{"compound": "Rh5CoAl4", "space_group": "P4/mmm", "method": "r2SCAN", "remark": "without LO-TO splitting", "highest optical phonon frequency at Γ [1/cm]": 414}
{"compound": "ordered In₀.₄Ga₀.₄Al₀.₂N", "space_group": "C2, #5", "method": "PBEsol", "remark": "without LO-TO splitting", "highest optical phonon frequency at Γ [1/cm]": 673}